[HSE06 hybrid DFT] Cs2F6LiRh in No. 225, lattice parameters set to Rb2LiRhF6 values: theoretical E_gap = 4.46 eV
[r2SCAN+rVV10] LaOSe2Te in No. 129, (001) in-plane biaxial strain of +1.5%: theoretical E_gap = 0.00 eV
[HSE06 hybrid DFT] GeFBr in C2/m: theoretical E_gap = 3.57 eV
[DFT (PBEsol)] Ge3Mo2Ni2Si in No. 6: theoretical E_gap = 0.00 eV
[DSH] KBiHf2O6 in R3: theoretical E_gap = 5.80 eV
[DFT (PBEsol)] Ag3PO4 in P-43n, +0.8% uniaxial strain along [001] (remark: doubtful: the gap is so narrow that the bands may be crossed or inverted): theoretical E_gap = 0.06 eV
[Hartree-Fock] β-MoSi2 in No. 180, -1.5% axial strain in the [0001] direction: theoretical E_gap = 5.34 eV
[HSE06 hybrid DFT] gamma-Ni2O4Si, (001) in-plane biaxial strain of +2%: theoretical E_gap = 4.49 eV